DFT results

[GGA-PBEsol] hexagonal Ni3Cu3Sn2 (P-6m2, No. 187), [11-20]–[1-100] shear strain: +3%: average nearest-neighbor distance ⟨d_NN⟩ = 2.554 Å, distance from tin to the closest atom in its first coordination shell = 2.638 Å, maximum first-shell bond length around tin = 2.710 Å
[GGA-PBE] alpha-MnTe (P63/mmc), -3% biaxial strain in the (0001) plane, other dimensions held (remark: doubtful): average nearest-neighbor distance ⟨d_NN⟩ = 2.820 Å, distance from tellurium to the closest atom in its first coordination shell = 2.820 Å, maximum first-shell bond length around tellurium = 2.820 Å
[GGA-PBE] tetragonal La2FeCoSi2 (P-4m2, No. 115), -1.5% biaxial strain in (100), no Poisson relaxation: average nearest-neighbor distance ⟨d_NN⟩ = 2.545 Å, distance from lanthanum to the closest atom in its first coordination shell = 3.022 Å, maximum first-shell bond length around lanthanum = 3.453 Å
[GGA-PBEsol] Al2SeS, sheet, +2% biaxial strain in its plane: average nearest-neighbor distance ⟨d_NN⟩ = 2.400 Å, thickness t measured between outermost atomic centres = 4.757 Å, distance from selenium to the closest atom in its first coordination shell = 2.443 Å, maximum first-shell bond length around selenium = 2.443 Å
[GGA-PBEsol] tetragonal BaCaCd2O4 (P4/mmm, No. 123), lattice fixed to that of SrCaCd2O4: average nearest-neighbor distance ⟨d_NN⟩ = 2.282 Å, average distance from the Ba site to its 8 nearest neighbors = 2.777 Å
[PBE+D3(BJ)] hexagonal Ga2TeSe (P-6m2, No. 187), +2.4% biaxial strain in (0001), no Poisson relaxation: average nearest-neighbor distance ⟨d_NN⟩ = 2.533 Å, distance from tellurium to the closest atom in its first coordination shell = 2.666 Å, maximum first-shell bond length around tellurium = 2.666 Å
[GGA-PBE] tetragonal MnCoNi6 (P4/mmm, No. 123), +3% uniaxial deformation along [001], cell otherwise fixed: average nearest-neighbor distance ⟨d_NN⟩ = 2.506 Å, distance from nickel to the closest atom in its first coordination shell = 2.506 Å, maximum first-shell bond length around nickel = 2.583 Å
[GGA-PBEsol] NiSi (P213), on the lattice of IrSi: average nearest-neighbor distance ⟨d_NN⟩ = 2.366 Å, average distance from the Ni site to its 13 nearest neighbors = 2.706 Å
[GGA-PBE] tetragonal BaCuRuAs2 (I-4m2, No. 119), +3% uniaxial deformation along [001], cell otherwise fixed: average nearest-neighbor distance ⟨d_NN⟩ = 2.668 Å, distance from barium to the closest atom in its first coordination shell = 3.496 Å, maximum first-shell bond length around barium = 4.602 Å
[rVV10] monoclinic SnCd3Se2Te2 (Pm, No. 6), lattice fixed to that of SnGe3Se2Te2: average nearest-neighbor distance ⟨d_NN⟩ = 2.893 Å, average distance from the Cd site to its 3 nearest neighbors = 2.953 Å
[GGA-PBE] monoclinic Pt3PdGeSi3 (Pm, No. 6), +3% biaxial strain in (010), no Poisson relaxation: average nearest-neighbor distance ⟨d_NN⟩ = 2.472 Å, distance from germanium to the closest atom in its first coordination shell = 2.554 Å, maximum first-shell bond length around germanium = 3.032 Å
[r²SCAN] orthorhombic HfZr3N4 (Cmmm, No. 65), [100]–[001] shear strain: +2.25%: average nearest-neighbor distance ⟨d_NN⟩ = 2.245 Å, distance from zirconium to the closest atom in its first coordination shell = 2.259 Å, maximum first-shell bond length around zirconium = 2.355 Å
[GGA-PBEsol] monoclinic CdMnTe2 (Cm, No. 8), +3% uniaxial deformation along [100], cell otherwise fixed: average nearest-neighbor distance ⟨d_NN⟩ = 2.724 Å, distance from manganese to the closest atom in its first coordination shell = 2.690 Å, maximum first-shell bond length around manganese = 2.729 Å
[GGA-PBE] orthorhombic HfTiN2 (Pmmn, No. 59), [010]–[001] shear strain: +1.2%: average nearest-neighbor distance ⟨d_NN⟩ = 2.176 Å, distance from nitrogen to the closest atom in its first coordination shell = 2.152 Å, maximum first-shell bond length around nitrogen = 2.247 Å
[GGA-PBEsol] In3GaSe4, atomically thin sheet, under an in-plane biaxial strain of +4%: average nearest-neighbor distance ⟨d_NN⟩ = 2.579 Å, thickness t measured between outermost atomic centres = 5.223 Å, distance from indium to the closest atom in its first coordination shell = 2.631 Å, maximum first-shell bond length around indium = 2.766 Å
[r²SCAN] cubic LaB6 (Pm-3m, No. 221), -3% biaxial strain in (111), no Poisson relaxation: average nearest-neighbor distance ⟨d_NN⟩ = 1.813 Å, distance from lanthanum to the closest atom in its first coordination shell = 2.961 Å, maximum first-shell bond length around lanthanum = 3.054 Å